HSE06 run on β-Ga2O3 (space group C2/m), Zr on Ga's site next to a vacancy of O, on the Ga site with 6 O neighbours at a mean 2.00 Å and the O site with 4 Ga neighbours at a mean 2.01 Å, net spin 1 μB at charge +2 and 0 μB at charge +1, in a metastable form at charge +2 and +1 (remark: one charge is never the lowest (negative U); the pair isn't bound at some charges; the host also self-traps holes; such barriers missed their lab check, and real ones can be far lower) finished: classical hole capture barrier at charge +1 from the configuration coordinate diagram = 0.30 eV, Marcus barrier for hole capture in charge state +1 = 0.25 eV
HSE06 run on 4H-SiC (space group P6₃mc, no. 186), Mg_Si–Cᵢ center, quasi-cubic (k) Si site, total magnetic moment 1 μB for q = +1 and 0 μB for q = 0, metastable configuration for q = 0 (remark: it has rearranged away from the named sites; from an extrapolated curve; such barriers missed their lab check, and real ones can be far lower) finished: classical hole capture barrier at charge 0 from the configuration coordinate diagram = 0.06 eV
HISS run on MgO, Os_Mg center, spin state with total moment 2 μB for defect charge +2 and 1 μB for defect charge +1 (remark: the carrier changes its orbital on the way; from an extrapolated curve; such barriers missed their lab check, and real ones can be far lower) finished: classical hole capture barrier at charge +1 from the configuration coordinate diagram = 0.64 eV
HSE06 run on Si, Al_Si–B_Si center, spin state with total moment 1 μB for defect charge -1 and 0 μB for defect charge -2 (remark: the pair isn't bound at some charges; such barriers missed their lab check, and real ones can be far lower) finished: classical electron capture barrier at charge -1 from the configuration coordinate diagram = 0.34 eV